transition-state theory on rev-vdW-DF2//r²SCAN+rVV10 run on clean Ru(0001), reaction Ru(cymene)(chd) → C16H21Ru* + H* (by C-H scission; Ru(cymene)(chd) = (1,3-cyclohexadiene)(p-cymene)ruthenium), 1.01 nm² slab cell, gas phase at 10 Pa (remark: this method missed its lab check on sticking probabilities; a higher saddle may lie on the way; crowded by its periodic images; with estimated vibrations) finished: log10 of the reverse rate constant in s⁻¹ (250 °C) = 4.0, log10 of the reaction probability per collision (250 °C) = 0.0
r²SCAN+rVV10 run on a-Ta2O5 slab with 4.7 surface OH per nm², reaction [C5H7O2]* + MoCl5 → Cl* + [C5H7O2]MoCl4* at a full inhibitor layer of acetylacetone (enol) (bound by Hacac + OH* → C5H7O2* + H2O; 3.1 per nm²), less one molecule per cell,, lateral cell area: 1.27 nm² (remark: not checked against measurements; one patch of a glass that a learned potential made; the slab has a lower form) finished: transition-state energy (relative to the separated reactants) = -0.03 eV, activation barrier (from the adsorbed state) = 1.40 eV
r²SCAN-D4//ωB97X-D3(BJ) run on gas-phase dissociative ionization e⁻ + Cu(acac)(NCMe) → Cu(acac) + MeCN⁺ + 2 e⁻, NCMe: acetonitrile, acac: acetylacetonato (remark: not checked against measurements) finished: thermochemical threshold energy at 0 K = 13.15 eV
RPBE//r²SCAN+rVV10 run on bare monoclinic ZrO2(-111), etch step *Zr + *OH + HF(g) → *Zr-F + H2O(g) (HF turning OH into H2O; once the site has reacted with 1 HF), 1.33 nm² cell (remark: not checked against measurements) finished: reaction energy (from the separated reactants to the separated products) = -0.40 eV, reaction energy (from the separated reactants to the adsorbed products, before desorption) = -0.64 eV, desorption energy of the gaseous product = 0.24 eV
ωB97M-V//r²SCAN+rVV10 run on acetylacetone (enol) adsorbed on a free monolayer of h-BN, not dissociated, surface concentration 0.74E14 cm-2 (remark: not checked against measurements) finished: adsorption energy (negative if bound) = -0.63 eV
DD-RSH-CAM run on ordered Ge0.25Si0.75 (P-4m2), Ge-site B, ordered phase of the alloy (remark: this method missed its lab check) finished: highest stable charge = 0.00 e, lowest stable charge = -1 e
HSE06 on r²SCAN geometries run on amorphous InGaZnO4 with a low mass density of 5.53 g cm⁻³, O atom (bonded to 1 In, 1 Ga and 1 Zn at 1.82 to 2.10 Å), defect-free quenched configuration #6 (remark: such values missed their lab check; a learned potential made the glass) finished: quadrupole coupling C_Q of ¹⁷O = 5.48 MHz
r²SCAN run on amorphous In-Ga oxide (In:Ga = 1:1), O atom (neighbours Ga at 1.89 Å (which has 4 O), Ga at 1.92 Å (5 O), Ga at 2.08 Å (5 O), In at 2.30 Å (6 O); 2.45 Å from the defect) at an O vacancy holding two H (charge 0; as two H on metals; the missing O was bonded to 1 In and 2 Ga; nearest metals Ga at 1.9 Å, Ga at 2.0 Å, In at 2.2 Å, In at 3.2 Å and Ga at 3.2 Å) (remark: not checked against measurements; a learned potential made the glass; with the core hole its sign may differ) finished: initial-state O 1s binding-energy shift (relative to its element's mean in the defect-free film) = 0.42 eV, initial-state O 1s binding-energy shift (relative to the same atom without the defect) = 0.33 eV
scalar-relativistic r²SCAN run on an isolated pair of neutral Si and Ir atoms, lowest electronic state found, relative to the separate atoms (remark: not checked against measurements; lacks spin-orbit coupling, which matters here) finished: interaction energy (0.9 Å apart) = 188.6 eV, interaction energy (1 Å apart) = 116.7 eV, interaction energy (1.1 Å apart) = 71.02 eV, interaction energy (1.2 Å apart) = 42.70 eV, interaction energy (1.3 Å apart) = 24.90 eV, interaction energy (1.4 Å apart) = 13.48 eV
binary-encounter-Bethe (BEB) theory on Hartree-Fock orbitals with an ωB97M-V threshold run on gaseous Ru(O)H2, name: dihydridooxoruthenium (remark: not checked against measurements; Hartree-Fock's electronic state may differ from DFT's) finished: peak total electron-impact ionization cross section = 7.09 Å², electron energy at the peak of the ionization cross section = 84 eV
r²SCAN+rVV10 run on clean TiN(100) surface, reaction [C2H3O2]* + Hf(NMe2)4 → NMe2* + [C2H3O2]Hf(NMe2)3* (Hf(NMe2)4 = tetrakis(dimethylamido)hafnium) at a full inhibitor layer of acetic acid (bound by AcOH → C2H3O2* + ½ H2; 5.6 per nm²), less one molecule per cell,, lateral cell area: 1.78 nm² finished: reacting Hf-O distance at the transition state = 2.26 Å, reacting N-Ti distance at the transition state = 2.07 Å, reacting Hf-N distance at the transition state = 3.05 Å
B2GP-PLYP-D3(BJ)//ωB97X-D3(BJ) run on gaseous BCl2(NEtMe), name: dichloro(ethylmethylamino)borane (remark: not checked against measurements) finished: adiabatic ionization energy = 8.99 eV
LDA run on planar layered-hexagonal AlN, constrained flat, pinned to the wurtzite polymorph's (0001) surface mesh, biaxial in-plane strain of +2% (remark: not checked against measurements) finished: energy relative to the wurtzite film = 252.0 meV per formula unit
r²SCAN+rVV10 run on ZrCp(NMe2)3 adsorbed on Ge(100)-(2×1), with one Cl on each dimer atom, not dissociated, surface concentration 0.78E14 cm-2 (remark: the gap nearly closes, so it's sensitive to the cell and method; at best metastable, as a reacted form is lower in r2SCAN+rVV10) finished: shortest nonbonded distance from adsorbate N to surface Cl = 3.17 Å, largest change in Zr-C bond length on adsorption = -0.017 Å, largest change in Zr-N bond length on adsorption = 0.015 Å
HSE06 run on hafnon (HfSiO4), Hf-site La, atoms exchanged with reservoirs of the pure elements (remark: a hybrid suits this metal reservoir poorly; not checked against measurements) finished: formation energy with Fermi level in mid gap = 1.72 eV, most stable charge with Fermi level in mid gap = -1 e, formation energy with Fermi level at valence band top (charge 0) = 4.90 eV, formation energy with Fermi level at valence band top (charge -1) = 5.33 eV
HSE06-D3(BJ)//r²SCAN+rVV10 run on (2×1)-reconstructed Si(100) carrying one F on every dimer atom, etch step (*Si)GeF3 + *Si-F → *Si + *Si + GeF4(g) (GeF4 leaving, with a neighbour's F; once the site has reacted with 2 F2; Ge in place of the reacting Si atom), lateral cell area of 1.18 nm² (remark: r2SCAN+rVV10 missed its lab check on desorption) finished: reaction energy (to the separated products) = 2.31 eV, desorption energy of the gaseous product = 0.45 eV
DD-r²SCAN run on monoclinic HfO2 (P21/c), interstitial Hf, net spin 0 μB at charge 0 and 1 μB at charge -1 (remark: a lower electronic state was found; the host also self-traps holes; such values missed their lab check) finished: vertical emission energy if radiative (hole capture at charge -1) = 4.95 eV
transition-state theory on r²SCAN+rVV10 run on amorphous Si2N2O with 1.7 NH2, 3.4 OH and 3.4 NH per nm², (dimethylamino)trimethylsilane adsorbed, 1.18 nm² cell, gas at 10 Pa (remark: not checked against measurements; one patch of a glass that a learned potential made; the slab has a lower form) finished: log10 of the equilibrium fractional coverage by the intact molecule, ignoring reactions (250 °C) = -7.0
LC-ωPBE-D3(BJ)/SMD//B3LYP-D4 run on wet-etch step in which aqueous OH⁻ breaks the Si-O bond of the SiO2 cluster model Si(OH)3-OSiH3, associative pathway, 3 additional explicit waters, etchant concentration 1 mol/L (remark: this method missed its lab check) finished: Gibbs energy barrier at 25 °C (largest rise from the reactants or any minimum reached first) = 59.8 kJ/mol, log10 of the Eyring rate per bond in s⁻¹ (25 °C, 1 mol/L of etchant) = 2.3
transition-state theory on rev-vdW-DF2//r²SCAN+rVV10 run on 4H-SiC(0001), with one OH on each top Si atom, reaction O-H* + RuO4 → O-RuO3(OH)*, 0.98 nm² cell, gas at 10 Pa (remark: this method missed its lab check on sticking probabilities; a higher saddle may lie on the way; on the hexagonally stacked one of this polytype's two terraces; the path was followed in a higher electronic state) finished: log10 of the reverse rate constant in s⁻¹ (250 °C) = 11.5
r²SCAN+rVV10 run on stack of two identically oriented MoS2 monolayers gliding from the AbA BcB to the AbA CaC arrangement, out-of-plane pressure of 0.5 GPa, stacking labeled bottom to top, anions in uppercase (remark: this method missed its lab check) finished: width of a shear domain wall (Frenkel-Kontorova model) = 3.78 nm
PBE0-D3(BJ)/SMD//B3LYP-D4 with no outer waters run on aqueous conversion of [Zn(S2O3)(H2O)5] (octahedral, singlet, ligand bound by 1 S) to [Zn(S2O3)(H2O)3] (tetrahedral, singlet, ligand bound by 1 S), balanced by liquid water; ligand, in any protonation state: thiosulfate (remark: not checked against measurements) finished: standard Gibbs energy change at 25 °C = -1.7 kJ/mol
transition-state theory on RPBE//r²SCAN+rVV10 run on amorphous SiO2 with 4.1 OH per nm², reaction O-H* + (O)2TaCl3* → (O)3TaCl2* + HCl (later ligand exchange; following O-H* + TaCl5 → O-TaCl4* + HCl and then O-H* + O-TaCl4* → (O)2TaCl3* + HCl; the grafted Ta is bonded to two O of the surface), 1.45 nm² cell (remark: r2SCAN+rVV10 missed its lab check on barriers; may be largely strain; one patch of a glass that a learned potential made) finished: log10 of the rate constant of crossing the barrier in s⁻¹ (100 °C) = -3.8, log10 of the rate constant of crossing the barrier in s⁻¹ (200 °C) = -0.4, log10 of the rate constant of crossing the barrier in s⁻¹ (300 °C) = 1.8, log10 of the rate constant of crossing the barrier in s⁻¹ (400 °C) = 3.3
r²SCAN run on Ni2TaTe3 (P21/m), r²SCAN meta-GGA geometry, axes labelled c, a, b from longest to shortest (remark: without dispersion, so weakly bound layers or chains may lie too far apart) finished: product ρλ of resistivity and mean free path (constant mean free path, from the conductivity's mean over directions) = 45.9 ×10⁻¹⁶ Ω m²